* AuNiMn4N2 in P-6m2: HSEsol magnetic moment 1.62 μB/atom